HSE gives a scandium dopant on a hafnium site adjacent to a titanium dopant on a hafnium site in HfO2 (Pca21) (charge 0, spin 1/2, about C1 symmetry, nucleus: O with 1 Ti at 2.03 Å, 1 Hf at 2.30 Å and 1 Sc at 2.38 Å, with the most spin) (remark: a lower, rearranged state exists; the electron may be partly the host's own) a ¹⁷O principal hyperfine coupling constant (smallest in magnitude) of 74.2 MHz, a ¹⁷O principal hyperfine coupling constant (middle by magnitude) of 75.2 MHz, a ¹⁷O HFC principal value Aii (greatest in magnitude) of -298 MHz and a core-polarization contribution to the ¹⁷O isotropic hyperfine coupling constant of 108 MHz.
HSE predicts that an iridium dopant on a zirconium site in monoclinic O2Zr (P21/c) (charge +2, spin 3/2, about C1 symmetry, nucleus: O with 1 Ir at 1.94 Å and 3 Zr at 2.29 to 2.67 Å, 1.94 Å from the atom with the most spin) has a ¹⁷O principal hyperfine coupling constant (smallest in magnitude) of 6.94 MHz, a ¹⁷O principal hyperfine coupling constant (middle by magnitude) of -8.31 MHz, a ¹⁷O HFC principal value Aii (greatest in magnitude) of -19.1 MHz and a core-polarization contribution to the ¹⁷O isotropic hyperfine coupling constant of 10.5 MHz.